Lu2 Pd6 Sc3 Y1 in Immm, #71
functional: vdW-DF-cx
DOS near E<sub>F</sub> (about ±0.4 eV): 0.672 states/eV per atom

S3 Se1 Ta1 W1 in P1, #1, bismuth substitutional on selenium (next to 2 Ta and 1 W), 1 in 4
functional: SOGGA
DOS near E<sub>F</sub> (about ±0.4 eV): 0.387 states/eV per atom